formula, space group, case, method, remark, result
SrRuO3, P21/m, "(001) surface, ending in O over RuO, from the bulk band edges", r²SCAN, -, ionisation energy 4.8 eV
Zr6PdBi2, P-62m, "(11-20) surface, ending in Zr over 2 Zr and, on the other side, ending in 2 Zr over PdBi2", r²SCAN, -, average surface energy 1.46 J m⁻²; mean tensile surface stress averaged over in-plane directions 0.5 N/m
ordered Ca2Ge0.5Si0.5(01-12) surface, R-3m, "top layer 2 Ca, then GeSi, from the bulk band edges", HSE, -, E_vac − E_CBM 2.1 eV
Zr2Ag(001) surface, I4/mmm, "top layer a half layer of Ag, then Zr", r²SCAN, -, mean in-plane tensile surface stress 1.8 N/m
Li3SmSb2, P-3m1, "point defect Sn_Sb, at the allowed chemical potentials that minimize its formation energy", r2SCAN with HSE06 band edges, further charges may be stable, defect formation energy at mid-gap 0.16 eV
Ag2HgSiS4, I-42m, -, r²SCAN, -, energy above the convex hull 10 meV atom⁻¹; E_coh 3.25 eV/atom; density 5.30 g/cc; heat of formation with spin-orbit effects included -0.416 eV/atom
barium iron tantalate(110) surface, Fm-3m, "top layer a half layer of O, then Ba2FeTaO2, from the bulk band edges", HSE, -, E_vac − E_CBM 3.7 eV
TiSn7O16, Immm, "(010) surface, ending in 4 O over TiSn7O8, from the bulk band edges", r²SCAN, -, ionisation energy 7.9 eV
wurtzite beryllia, -, F_O-Vac_O associate, PBE0, F_O–v_O(-2) has rearranged away from the named sites, (−/2−) double acceptor level above the valence band 8.73 eV
orthorhombic silicon phosphide(001) surface, -, "top layer P, then 2 P, from the bulk band edges", HSE, -, E_vac − E_CBM 3.9 eV
ordered ZnSe0.2S0.8, I-4m2, "point defect S_Zn, reduced coordinates (0, 0, 0.2), position 4e", r2SCAN with HSE06 band edges, -, (−/2−) double acceptor level above the valence band 2.04 eV; (−/2−) double acceptor level below the conduction band 1.00 eV
DyAl3Cl12(10-10) surface, P3_112, "top layer 2 Cl, then 2 Cl (out of DyCl2), 2 Al, 2 Cl, 2 Cl, 2 Cl and Dy2Cl6, from the bulk band edges", HSE, 4f levels left out, ionisation energy 9.3 eV
wurtzite zinc(II) oxide, P6_3mc, Cu_Zn-S_O associate, HSE, Cu_Zn–S_O(+4) may not be converged; Cu_Zn–S_O can rearrange into a lower defect; shallow levels aren't counted, most positive stable net charge 4 e
alpha-aluminum trifluoride, R-3c, point defect F_i, HSE, -, (+/0) donor level above the valence band 1.06 eV; (+/0) donor level below the conduction band 9.46 eV; (0/−) acceptor level above the valence band 4.52 eV; (0/−) acceptor level below the conduction band 6.00 eV
Ga2VO4(011) surface, Imma, "top layer Ga, then Ga and O", r²SCAN, -, WF 5.1 eV
Sc0.5Fe0.5F3, R-3c, random alloy, r2SCAN+U, -, mean abs. μ_spin in Fe spheres 4.10 Bohr magnetons